{"formula": "HfO2", "sg": "Pca21", "case": "Ta on Hf's site next to interstitial H, charge -1, spin 1/2, about C1 symmetry, nucleus: O with 1 Ta at 2.13 Å and 3 Hf at 2.19 to 2.25 Å, 2.13 Å from the atom with the most spin", "xc": "DD-PBE0 on HSE06 geometries", "remark": "the electron may be partly the host's own", "¹⁷O isotropic hyperfine coupling constant [MHz]": 0.58, "anisotropic ¹⁷O hyperfine coupling constant b (A∥ = a + 2b) [MHz]": -4.33, "C_Q(¹⁷O) [MHz]": 1.76, "atomic spin population (Voronoi partitioning) [electrons]": 0.037}
{"formula": "α-cristobalite SiO₂(101) with 4.9 × 10¹⁴ NH₂ cm⁻²", "case": "etch step (*O)SiF3 + Cl2(g) → *OCl + SiClF3(g) (Cl2 breaking the last Si-O back bond; once the site has reacted with 2 HF), simulation box with 1.63 nm² in-plane area", "xc": "HSE06-D3(BJ)//r²SCAN+rVV10", "remark": "the surface is metastable, as it has a lower form", "theoretical band gap of the thin slab before the reaction step, including surface states [eV]": 6.13, "pre-reaction highest occupied energy level of the slab with respect to vacuum [eV]": -6.96, "slab conduction band minimum (CBM) including surface states, relative to vacuum, before reaction [eV]": -0.83, "theoretical gap between the highest occupied and lowest unoccupied levels of the thin slab at the TS, including surface states [eV]": 3.81, "theoretical thin-slab E_gap incl. surface states after reaction and desorption of any volatile product [eV]": 5.07, "highest occupied eigenvalue of the reacted slab, referenced to the vacuum level, with no gas-phase products present [eV]": -6.80}